DFT results

Crystal, Case, Method, Remark, Height-matched single-line IR intensity gained per simulation cell [km/mol]
"bare α-quartz SiO2(0001), closed by siloxane bridges", "gain peak (mostly the antisymmetric C-H stretch of CH3 bonded to N) in the infrared difference spectrum (after less before, reacting groups only, field normal to the surface, 20 cm-1 line width) of the step Hf(NEtMe)4 → Hf(NEtMe)3* + NEtMe*, 1.4 nm² cell", r²SCAN+rVV10, not checked against measurements; the product may have lower forms, 54
Si(100)-(2×1) surface made up of H–Si–Si–OH dimers with all OH groups on one side of the row, "gain peak (mostly the O-H stretch of hydrogen-bonded OH bonded to Si) in the infrared difference spectrum (after less before, reacting groups only, field normal to the surface, 20 cm-1 line width) of the step O-H* + Hf(NEtMe)4 → O-Hf(NEtMe)3* + HNEtMe, 1.2 nm² cell", r²SCAN+rVV10, "not checked against measurements; this method's intensities are noisy on Si and Ge, and weak ones by twofold or more; the product may have lower forms", 340